Calculated properties

- Bi2Te3 [R-3m], -1% biaxial strain in the (0001) plane: r2SCAN+rVV10 strain energy 1.554 meV/atom, average of the two in-plane principal stresses (tension taken as positive) -0.703 GPa